Sc8Mg3ZnGa4 (#221); r²SCAN-L; calculated bandgap 0.00 eV
CaBi2S4 (#166), 2D form, 1 layer thick; r²SCAN; calculated bandgap 1.99 eV